DFT results

| Compound | Case | Method | Bader atomic charge q(Ru) in the electronic ground state [e] | Bader charge of Ru with the core hole (hole charge included) [e] |
|---|---|---|---|---|
| (2×2)-O/Ru(0001) (0.25 ML, hcp hollow) | surface Ru atom (bonded to 9 Ru, and to O of the adsorbate; 1.1 Å below the adsorbate-free surface's top heavy atom) beside intact adsorbed AlMe2(OiPr), areal coverage of 0.99 per square nanometer | r2SCAN on r2SCAN+rVV10 geometries | 0.20 | -0.10 |